Calculated properties

r2SCAN+rVV10 gives BiHgSbS4 (C2/m) a m_e* (8° from [101]) of 0.25 mₑ, a m_e* along b of 0.27 mₑ and a m_e* (7° from [101̄]) of 0.75 mₑ.

r2SCAN+U gives CoSb2O6 (P321) a m_n* parallel to the (001) plane of 0.24 mₑ and an electron mass parallel to the c-axis of 0.23 mₑ.

DFT-r2SCAN predicts that Ra3MgTaNbO9 (P3m1) has a m_n* parallel to the (001) plane of 1.1 mₑ and an electron mass parallel to the c-axis of 1.8 mₑ.

r2SCAN+U predicts that Co₂Mn₃SnP₆O₂₄ (P1, #1) has a CB effective mass m_e* at 17° from the a* direction of 4.3 mₑ, a m_e* (16° from [011̄]) of 6.0 mₑ and a m_e* (8° from [011]) of 13 mₑ.

r2SCAN+U gives FeMg₅O₆ (C2/m, #12) a m_e* along b of 6.6 mₑ and an electron m* at 2° relative to the a axis of 23 mₑ.

r2SCAN+rVV10 predicts that AgLaSrS₃ (Pnma, #62) has a m_e* along b of 0.58 mₑ, an electron mass parallel to the c-axis of 1.4 mₑ and an electron mass parallel to the a-axis of 1.5 mₑ.

r2SCAN+U+rVV10 gives CoMn2O6 (P-31m) a m_n* parallel to the (001) plane of 1.7 mₑ and an electron mass parallel to the c-axis of 1.4 mₑ.

DFT-r2SCAN gives Na4CuAuAs2 (C2/m) an electron effective mass m_e* at 7° from c of 0.10 mₑ, a m_e* along b of 0.79 mₑ and a CB effective mass m_e* at 7° from the a* direction of 0.93 mₑ.

r2SCAN+rVV10 gives Bi₂Na₂RbCs₃ (P3m1, #156) a m_n* parallel to the (001) plane of 0.13 mₑ and an electron mass parallel to the c-axis of 0.20 mₑ.

DFT-r2SCAN gives Ta₂TiMg₂N₆ (C2/m, #12) a m_e* along b of 0.36 mₑ, a m_e* (6° from [101]) of 0.48 mₑ and a m_e* (6° from [101̄]) of 1.7 mₑ.

r2SCAN+U predicts that Ba3Mn2HfO9 (P63/mmc) has a m_n* parallel to the (001) plane of 44 mₑ and an electron mass parallel to the c-axis of 29 mₑ.

DFT-r2SCAN predicts that LuSrSi₄N₇ (P6₃mc, #186) has a m_n* parallel to the (001) plane of 0.48 mₑ and an electron mass parallel to the c-axis of 0.61 mₑ.

r2SCAN+rVV10 gives nitronium hexafluoroarsenate (C2/m, #12) an electron mass parallel to the a-axis of 17 mₑ and a m_e* along b of 21 mₑ.

DFT-r2SCAN predicts that Li₂P₂S₆ (C2/m, #12) has a m_e* along b of 1.2 mₑ, a CB effective mass m_e* at 16° from the a* direction of 1.3 mₑ and an electron effective mass m_e* at 16° from c of 3.3 mₑ.

DFT-r2SCAN gives AlScCu₂O₄ (P3̄m1, #164) a m_n* parallel to the (001) plane of 1.0 mₑ and an electron mass parallel to the c-axis of 0.38 mₑ.

r2SCAN+rVV10 predicts that RbKSiSeS2 (C2/m) has a m_e* (16° from [101]) of 0.66 mₑ, a m_e* along b of 0.73 mₑ and a m_e* (7° from [101̄]) of 3.0 mₑ.

r2SCAN+U+rVV10 predicts that Ti₂LiI₆ (P1̄, #2) has a [110]-direction electron mass of 11 mₑ.

r2SCAN+rVV10 predicts that C₁₂H₂₀CoN₆O₈S₂ (C2/m, #12) has an electron effective mass m_e* at 6° from c of 2.7 mₑ, a m_e* along b of 6.2 mₑ and a CB effective mass m_e* at 6° from the a* direction of 11 mₑ.

DFT-r2SCAN gives Ce₂PoO₂ (I4/mmm, #139) a m_n* parallel to the (001) plane of 1.1 mₑ and an electron mass parallel to the c-axis of 5.1 mₑ.

r2SCAN+rVV10 predicts that Ba2Sr3CaTe6 (C2/m) has a m_e* along b of 0.34 mₑ, an electron mass parallel to the c-axis of 0.34 mₑ and an effective electron mass along a* of 0.46 mₑ.

r2SCAN+rVV10 gives UAuCsTe₃ (Cmcm, #63) an electron mass parallel to the c-axis of 1.4 mₑ and an electron mass parallel to the a-axis of 1.9 mₑ.

DFT-r2SCAN gives monoclinic lithium hexafluorozirconate (P2₁/c, #14) a m_e* along b of 7.9 mₑ and an electron m* at 2° relative to the a axis of 8.6 mₑ.

As measured, InS (Pnnm) has an electron mass of 0.4 m_e (orthorhombic). DFT-r2SCAN gives indium monosulfide (Pnnm, #58) a m_e* along b of 0.23 mₑ, an electron mass parallel to the c-axis of 0.51 mₑ and an electron mass parallel to the a-axis of 0.75 mₑ.

r2SCAN+rVV10 predicts that C₁₈H₁₄Cl₂N₂Pd (C2/c, #15) has an electron effective mass m_e* at 8° from c of 3.7 mₑ, a m_e* along b of 4.3 mₑ and a CB effective mass m_e* at 8° from the a* direction of 8.6 mₑ.

DFT-r2SCAN predicts that NbCr₃Ag₂S₈ (P2/m, #10) has a m_e* along b of 0.35 mₑ, an electron effective mass m_e* at 5° from c of 7.7 mₑ and a CB effective mass m_e* at 5° from the a* direction of 18 mₑ.

DFT-r2SCAN gives Ag₃K₇O₈ (P1, #1) an electron mass parallel to the c-axis of 4.8 mₑ and an electron effective mass at 19° from the normal to the ac plane of 48 mₑ.

DFT-r2SCAN gives double perovskite NdSr₂SbO₆ an electron m* at 4° relative to the a–b plane normal of 0.53 mₑ, a m_e* along b of 0.58 mₑ and an electron m* at 4° relative to the a axis of 0.65 mₑ.

r2SCAN+rVV10 predicts that yttrium chloride (P3̄1c, #163) has a m_n* parallel to the (001) plane of 2.0 mₑ and an electron mass parallel to the c-axis of 6.1 mₑ.

DFT-r2SCAN gives RaAmC₂O₆F (R3̄m, #166) a m_n* parallel to the (001) plane of 12 mₑ.

DFT-r2SCAN gives Ti₃Y₄O₁₂ (P1̄, #2) an effective electron mass along a direction 3° from [010] of 4.4 mₑ.

DFT-r2SCAN predicts that kesterite silver zinc tin sulfide has a m_n* parallel to the (001) plane of 0.18 mₑ and an electron mass parallel to the c-axis of 0.16 mₑ.

DFT-r2SCAN gives GeSi₁₅ (P1̄, #2) an electron m* at 27° relative to the a–b plane normal of 0.29 mₑ, an effective electron mass along a direction 21° from [010] of 0.29 mₑ and an effective electron mass along a* of 0.29 mₑ.